Simulation summary

* the gas-phase reaction ZrBr(NMe2)3 → ZrBr(NMe2)2 + NMe2: PBE0-D3(BJ) R(Zr-N_LG) in the reactant, LG = leaving group 2.019 Å, total Wiberg-Mayer bond index to the leaving ligand 1.04, compliance-based force constant of the bond that breaks 307 N/m, QTAIM charge of the leaving ligand in the reactant -0.54 e, non-ZPE-corrected dissociation energy to fragments in their unrelaxed geometries 403 kJ/mol
* p(2×2) asymmetric-dimer reconstruction of clean Si(100), C atom (in C4F6, which has no bond to the surface; bonded to 2 F and 2 C; one of 2 alike) of reacted octafluorocyclobutane (split into C4F6 (with no bond to the surface) and 2 × F (on Si)), coverage = 0.85/nm2: PBEsol ΔSCF on r²SCAN+rVV10 geometries (remark: its lab check passed, but had no case like this; other products may be lower) C 1s binding energy (referenced to the vacuum level of the adsorbate-free surface, calibrated to one measured line) 295.68 eV
* dissociation of aqueous [TiO(HPO4)(H2O)4] into H⁺ and [Ti(HPO4)(OH)3(H2O)2]⁻, ligand, in any protonation state: phosphate: PBE0-D3(BJ)/SMD//B3LYP-D4 with 12 explicit outer waters (remark: the same calculation in ωB97M-V/SMD missed its lab check; the method's mean absolute error on like measurements is 2.2 log units) dissociation constant (pKa, 25 °C) 0.8
* (0001) face of bare cobalt, ordered monolayer of the alkyne C6H10 (R-C≡CH → RCC* + ½ H2, R = butyl), grafting density 5.44 molecules/nm², 2 per simulation cell: r²SCAN+rVV10 on rev-vdW-DF2 geometries (remark: this kind of calculation missed its lab check; such changes were mostly too negative) work-function modification Δϕ due to the coating -1.45 eV
* model ruthenium native oxide, disordered RuO2 on Ru(0001), OH density 3.8 per nm², tricarbonyl(trimethylenemethane)ruthenium adsorbed on a full inhibitor layer of bis(dimethylamino)dimethylsilane (bound by SiMe2(NMe2)2 + H* → SiC4H12N* + C2H7N; 1.9 per nm²), surface cell area 1.57 nm²: rev-vdW-DF2//r²SCAN+rVV10 (remark: not checked against measurements; its electronic state is in doubt; one patch of a glass that a learned potential made) adsorption energy of the intact molecule, negative when bound -0.47 eV
* a single Ir adatom at an A step (with a square microfacet) of Ru(0001): transition-state theory on RPBE with PBEsol's prefactor (remark: the same calculation in r2SCAN+rVV10 missed its lab check on barriers; the prefactor is assumed, and may be tenfold off) exchange rate per path for step descent at 25 °C 1800 s⁻¹, exchange rate per path for step descent at 100 °C 130000 s⁻¹, exchange rate per path for step descent at 250 °C 1.6e+07 s⁻¹, exchange rate per path for step descent at 400 °C 2.3e+08 s⁻¹
* ZnGaInO4 (P2/m), Be(i) migration, with its cations ordered, path: the lowest for long-range travel along one line, charge +2: r²SCAN (remark: a rival form or path lies close; not checked against measurements) volume of migration, defined as +∂Em/∂p 2.5 Å³, rate of change of the diffusion barrier with equibiaxial tensile strain in the (001) plane -132 meV/%, strain derivative of the migration barrier for uniaxial stress along [100] (tensile strain positive) -45 meV/%
* K/1H-MoSe2 monolayer with one upper-face Se monovacancy (one K atom, no substrate): RPBE on r²SCAN+rVV10 geometries (remark: the same calculation in r2SCAN+rVV10 missed its lab check) depth of the deepest binding site below the free-atom energy (positive if bound) 1.98 eV, relative energy of the permeation transition state (reference: isolated atom) 5.86 eV, energy of the lowest-energy site referenced to the adatom on the pristine sheet -1.12 eV, energy at the top of the pass-through path measured from the adatom state on the pristine monolayer 6.72 eV
* amorphous In-Ga-Zn oxide (In:Ga:Zn = 2:1:1), O atom (neighbours In at 2.05 Å (which has 4 O), In at 2.07 Å (5 O), In at 2.12 Å (5 O); 2.22 Å from the defect) at an O vacancy (charge +2; the missing O was bonded to 2 In and 2 Ga; nearest metals In at 2.2 Å, In at 2.5 Å, Ga at 2.5 Å, Ga at 2.6 Å and In at 3.0 Å): HSE06 ΔSCF on r²SCAN geometries (remark: not checked against measurements; a learned potential made the glass; includes a lasting rearrangement of the glass; without the cell's charged background, about 0.2 eV higher per unit of positive charge) EB(O 1s) − ⟨EB(O 1s, defect-free film)⟩ 0.11 eV
* Td-IrNbTe4, r²SCAN geometry, a < b < c setting: HSE (remark: without dispersion, so weakly bound layers or chains may lie too far apart; its Fermi surface is small, so slight doping could change this greatly; this method found a gap on its coarse mesh, which may be false) G/A (ballistic) across (001) 0.00815 ×10¹⁵ S/m², G/A (ballistic) across (100) 0.0366 ×10¹⁵ S/m², G/A (ballistic) across (010) 0.00585 ×10¹⁵ S/m², G/A (ballistic) across (110) 0.0351 ×10¹⁵ S/m², G/A (ballistic) across (101) 0.0355 ×10¹⁵ S/m², G/A (ballistic) across (011) 0.00698 ×10¹⁵ S/m²
* antipolar orthorhombic (Pbca) Hf0.5Zr0.5O2 with La on 6.25% of the cation sites, Ti on 3.12% of the cation sites and compensating vacancies on 1.56% of the O sites, stress-free, one quasi-random Zr15Hf14La2TiO63 cell: r²SCAN+rVV10 (remark: not checked against measurements) shortest cell edge in the pseudocubic setting 5.036 Å, bpc (apc ≤ bpc ≤ cpc) 5.106 Å, longest pseudocubic lattice constant 5.257 Å
* dangling bond on a twofold-coordinated N atom (two Si neighbors) close to the SiO2/Si3N4 interface, a-Si3N4 side of interface 2, d = 6.0 Å: HSE (remark: one site in one model; the glass itself may hold the carrier; this method missed its lab check; includes rebonding) ΔQ = (Σ mi ΔR_i²)^½ between charge states +1 and 0 6.1 amu^½ Å
* acid dissociation [Pd(C6H5N3)(H2O)3]²⁺ ⇌ [Pd(C6H4N3)(H2O)3]⁺ + H⁺ in water, ligand, in any protonation state: benzotriazole: ωB97M-V/SMD//B3LYP-D4 with 12 explicit outer waters (remark: this method missed its lab check; the method's mean absolute error on like measurements is 1.6 log units) dissociation constant (pKa, 25 °C) 4.4, ΔrG° at 25 °C 25.2 kJ/mol
* Ca-doped tetragonal (P42/nmc) ZrO2 with Ca on 3.12% of cation sites and compensating vacancies on 1.56% of O sites, polar-phase (001) in-plane lattice, ε∥ = -2%, this phase in its lowest-energy epitaxial orientation, single quasirandom Zr31CaO63 supercell: r²SCAN+rVV10 density 6.116 g/cm3, effective polar phonon wavenumber 244 1/cm
* Cu/InAs(110) (single adatom, bare surface): transition-state theory on r²SCAN+rVV10 (remark: this method missed its lab check on barriers; the adatom is metastable, as it's lower once it enters or rearranges the surface; a lower route may have been missed; the prefactor is assumed, and may be tenfold off) per-path rate constant for hopping in the lowest-barrier direction at 25 °C 1.9e+06 s⁻¹, per-path rate constant for hopping in the lowest-barrier direction at 100 °C 3e+07 s⁻¹, per-path rate constant for hopping in the lowest-barrier direction at 250 °C 7e+08 s⁻¹, per-path rate constant for hopping in the lowest-barrier direction at 400 °C 4e+09 s⁻¹
* a-SiO2 (4.1 OH/nm²), etch step (*O)2Si(OH)2 + H2O(g) + H2O(g) → (*O)Si(OH)3 + *OH + H2O(g) (H2O breaking the Si-O back bond, with a second H2O as the proton's relay; once the site has reacted with 1 H2O), Si site with initial Si-O bond lengths of 1.62, 1.63, 1.63 and 1.64 Å, cleavage of the 1.63 Å bond, 1.45 nm² surface cell: transition-state theory on HSE06-D3(BJ)//r²SCAN+rVV10 with a ωB97M-V cluster correction (remark: r2SCAN+rVV10 missed its lab check on barriers; a higher saddle may lie on the way; one patch of a glass that a learned potential made; one site of one small amorphous model; the surface is metastable, as it has a lower form) base-10 logarithm of the first-order rate constant in s⁻¹ for reaction of the adsorbed reactant at 25 °C -10.8, base-10 logarithm of the first-order rate constant in s⁻¹ for reaction of the adsorbed reactant at 250 °C -1.6, base-10 logarithm of the first-order rate constant in s⁻¹ for reaction of the adsorbed reactant at 600 °C 3.2
* a-InGaO (In:Ga = 1:5), In atom (neighbours O at 2.10, 2.14, 2.16, 2.16, 2.17 and 2.34 Å; nearest metal Ga at 2.95 Å; 4.62 Å from the defect) at an O vacancy (charge +1; the missing O was bonded to 3 Ga; nearest metals Ga at 1.5 Å, Ga at 2.4 Å, Ga at 2.7 Å, Ga at 2.8 Å and Ga at 3.1 Å): LAK on r²SCAN geometries (remark: not checked against measurements; a learned potential made the glass; it may ionize in a larger cell; the isotropic part lacks core polarization; this form is never the stable one in HSE06) isotropic hyperfine constant A_iso of ¹¹⁵In 295 MHz, A_min(¹¹⁵In) (hyperfine principal value of smallest magnitude) 289 MHz, middle eigenvalue of the In-115 hyperfine matrix (ordered by magnitude) 290 MHz, principal hyperfine parameter Aii of ¹¹⁵In (largest in magnitude) 305 MHz
* amorphous WO3 with 4.1 × 10¹⁴ OH/cm² (model of W native oxide), reaction MoCl5 → MoCl4* + Cl* at a full inhibitor layer of (dimethylamino)trimethylsilane (bound by SiMe3(NMe2) + H* → SiC3H9* + C2H7N; 2.7 per nm²), surface cell area 1.46 nm²: r²SCAN+rVV10 (remark: not checked against measurements; a higher saddle may lie on the way; an unconfirmed saddle; one patch of a glass that a learned potential made) transition-state energy relative to the separated reactants 0.55 eV, ETS − EIS, with the adsorbed state as initial state (IS) 1.03 eV, TS energy on the inhibited surface relative to that on the uninhibited surface, each at its best site 1.29 eV
* Hf0.5Zr0.5O2 in the monoclinic P21/c phase, Y substituting on 3.12% of cation sites and H on 1.56% of anion sites, 0 GPa, Zr16Hf15YO63H quasirandom supercell, single configuration: r²SCAN+rVV10 mean Bader charge on Y atoms 2.22 e, mean Bader charge on Hf atoms 2.72 e, mean Bader charge on Zr atoms 2.68 e, mean Bader charge on O atoms -1.35 e, mean Bader charge on H atoms -0.64 e
* Rh (Fm-3m), (775) surface, unreconstructed, vicinal to (111): GGA-PBEsol (remark: not checked against measurements) vacuum work function 5.10 eV [experiment: Rh (fcc, Fm-3m): work function 4.75 eV (polycrystal)]
* Pca2₁ HfO2 with 6.25% Si on the cation sites, (111) film, -1% biaxial strain, one Hf30Si2O64 SQS: r²SCAN+rVV10 density 10.201 g/cm3, effective polar phonon wavenumber 297 1/cm
* bare copper(111), MoOF4 adsorbed, supercell area 0.88 nm², p_gas = 10 Pa: transition-state theory on rev-vdW-DF2//r²SCAN+rVV10 (remark: this method missed its lab check on desorption) log10 of the equilibrium fractional coverage by the intact molecule at 250 °C, ignoring reactions -7.8
* M-phase (P21/c) Hf0.5Zr0.5O2 (100) film with 6 layers of metal ions and vacuum on both sides, layered Hf/Zr ordering, 2 adsorbed HCl per face, 27 Å² surface cell: LDA on r²SCAN+rVV10 geometries (remark: not checked against measurements; sensitive to the arrangement of H) magnitude of the vacuum-level step across the film 0.00 eV
* ZrLiSe2 (P-3m1), r2SCAN-relaxed structure: r²SCAN+SOC + Boltzmann transport with a constant relaxation time (remark: the same calculation in r2SCAN missed its lab check on Hall coefficients for a constant mean free path; the lattice has imaginary phonons at 295 K in one or more functionals; so anisotropic that a polycrystal's value can lie far from the mean) ordinary Hall effect (OHE) coefficient in a weak a-axis magnetic field at 295 K (negative for electrons) -0.247 ×10⁻¹⁰ m³/C, ordinary weak-field Hall coefficient at 295 K with the field along the c axis (negative for electron-like carriers) -2.71 ×10⁻¹⁰ m³/C, low-field ordinary Hall constant at 295 K, averaged over field directions (positive if hole-like) -1.07 ×10⁻¹⁰ m³/C